Within detailed balance with unit sticking on r²SCAN+rVV10//rev-vdW-DF2, CH2CCHCCH adsorbed on Al-terminated NiAl(100) (remark: the same calculation in rev-vdW-DF2 missed its lab check on binding energies) is found to have a log10 of the desorption rate constant in s⁻¹ (200 °C) of -31.3, a log10 of the desorption rate constant in s⁻¹ (300 °C) of -22.3 and a log10 of the desorption rate constant in s⁻¹ (400 °C) of -16.0.
Cl_ad on Rh(100) was studied in detailed balance with unit sticking on r²SCAN+rVV10//rev-vdW-DF2 (remark: the same calculation in rev-vdW-DF2 missed its lab check on binding energies), where its log10 of the desorption rate constant in s⁻¹ (200 °C) equals -28.7, its log10 of the desorption rate constant in s⁻¹ (300 °C) equals -21.2 and its log10 of the desorption rate constant in s⁻¹ (400 °C) equals -15.9.
Within detailed balance with unit sticking on RPBE//rev-vdW-DF2, CO2 adsorbed on Al/Cu-terminated η2-CuAl(001) (axes b < c < a) (remark: the same calculation in rev-vdW-DF2 missed its lab check on binding energies) is found to have a log10 of the desorption rate constant in s⁻¹ (200 °C) of 8.7, a log10 of the desorption rate constant in s⁻¹ (300 °C) of 10.1 and a log10 of the desorption rate constant in s⁻¹ (400 °C) of 11.0.